DFT results

Compound; Case; Theory; Remark; Result
vacant O site near the junction of GeO₂ with the (001) surface of Ge; at a depth of 2.5 Å in amorphous GeO₂ from interface 2, 2-fold coordinated by Ge; TASK; "one site in one model; one charge is only metastable; the same calculation in HSE06 missed its lab check"; trap energy ET − EV for the 0/-1 transition, referenced to the Ge valence band 1.10 eV
germanium dangling bond with two Ge neighbors and one O neighbor, near the interface between Ge(001) and Al₂O₃; interface 2 (lower Ge(001) face in contact with Al₂O₃), 0.2 Å into the Ge; DFT-HSE06; "one site in one model; a metastable level; this method failed its lab check on Si and SiC"; "trap energy ET − EV for the +1/0 transition, referenced to the Ge valence band 0.36 eV; trap energy ET − EV for the 0/-1 transition, referenced to the Ge valence band 0.15 eV"
Ge dangling bond (backed by two Ge and one O) with P in place of the Ge near the interface of HfO2 on Ge(001); interface 2 (lower Ge(001) face in contact with HfO₂), 0.3 Å into the Ge; DFT-r2SCAN; "one site in one model; a metastable level in HSE06; includes a wider rearrangement of the stack; the same calculation in HSE06 missed its lab check"; trap energy ET − EV for the -1/-2 transition, referenced to the Ge valence band 0.26 eV
a Ge dangling bond (backed by three Ge) near the interface of SiO2 on Ge(001); 0.7 Å into the Ge from interface 1; HISS; "one site in one model; the same calculation in HSE06 failed its lab check on Si and SiC"; trap energy ET − EV for the 0/-1 transition, referenced to the Ge valence band 0.23 eV